First-principles data

gaseous CHF2CF2 (name: 1,1,2,2-tetrafluoroethyl radical) was studied in binary-encounter-Bethe (BEB) theory on Hartree-Fock orbitals with an ωB97M-V threshold (remark: not checked against measurements), where its k_ion (Maxwellian electrons, k_BT = 2 eV) equals 3.8e-17 m³/s, its k_ion (Maxwellian electrons, k_BT = 3 eV) equals 3.5e-16 m³/s, its k_ion (Maxwellian electrons, k_BT = 5 eV) equals 3.2e-15 m³/s and its k_ion (Maxwellian electrons, k_BT = 10 eV) equals 2.5e-14 m³/s. Within RPBE//rev-vdW-DF2, the reaction RhCp(CO)2* → Rh(cyclo[CCHCHCHCH])(CO)2* + H* on Rh(111) precovered with 5.7 CO per nm² (slab area 1.57 × 10⁻¹⁴ cm² per cell) (remark: this method puts whole depositions too far uphill) is found to have a reaction energy at infinite separation of the adsorbed species of 0.27 eV. the gas-phase ion-pair formation e⁻ + SiBr(OMe)2 → SiBr(OMe)⁻ + OCH3⁺ (rearranged) + e⁻ was studied in PBE0-D3(BJ)//ωB97X-D3(BJ) (remark: not checked against measurements), where its thermodynamic threshold (T = 0 K) equals 9.49 eV. Sc3RuC4 in No. 71 (r²SCAN geometry, a < b < c setting) was studied in r2SCAN + SOC + Boltzmann transport with a constant mean free path (remark: the same calculation in r2SCAN missed its lab check; the lattice has imaginary phonons at 295 K in one or more functionals; the mean Hall coefficient's sign depends on the scattering that is assumed; so anisotropic that a polycrystal's value can lie far from the mean), where its low-field Hall coefficient R_0 for H ∥ a at T = 295 K equals -0.356 ×10⁻¹⁰ m³/C, its ordinary low-field Hall coefficient R_H for B ∥ b at 295 K (negative for electrons) equals 5.63 ×10⁻¹⁰ m³/C, its weak-field ordinary Hall constant at 295 K for a c-axis field (positive if hole-like) equals 1.79 ×10⁻¹⁰ m³/C and its ordinary ⟨R_H⟩ (295 K, B → 0, orientation average) equals 2.36 ×10⁻¹⁰ m³/C. the reaction PF3* → PF2* + F* on Ir(111) was studied in RPBE//rev-vdW-DF2, where its E_a from the adsorbed reactant equals 1.54 eV and its transition-state energy relative to the gas-phase reactant equals 0.21 eV. Within ωB97M-V//ωB97X-D3(BJ), gas-phase fragmentation of the CoO(OH)2⁻ anion to O⁻ and neutral Co(OH)2 (remark: not checked against measurements; unsure, as CCSD(T) disagrees) is found to have a 0 K dissociation energy of 3.79 eV. Within LDA, AlN (wurtzite), Zn content 8.33% and Si content 8.33% of cation sites ((0001) film, biaxial strain ε = +3%, one Al40Zn4Si4N48 quasirandom cell, no domain walls) (remark: the same calculation in r2SCAN+rVV10 missed its lab check) is found to have a d33,f (clamped film, out-of-plane) of 8.01 pm/V. The etch step (*Si)2(*SiH)SiF + HF(g) + H2O(g) → (*Si)2SiF2 + *SiH2 + H2O(g) (HF breaking the Si-Si dimer bond, with H2O as the proton's relay; biaxially strained by +2%) on Si(100)-(2×1), with one H on each dimer atom (1.23 nm² cell) was studied in HSE06-D3(BJ)//r2SCAN+rVV10 (remark: its k-points omit Γ, so the gap may be too wide), where its calculated electronic band gap of the thin slab prior to the step, with surface states included equals 2.05 eV, its E_HOMO − E_vac of the slab before reaction equals -5.87 eV, its lowest unoccupied orbital energy of the initial slab on the absolute vacuum scale equals -3.83 eV, its calculated post-step slab gap (thin slab, incl. surface states, free of gaseous products) equals 2.11 eV, its position of the slab's highest occupied electronic level after the step and loss of any gaseous product (vacuum level set to zero) equals -5.87 eV and its E_LUMO − E_vac of the slab (after the step, any gaseous product desorbed) equals -3.76 eV.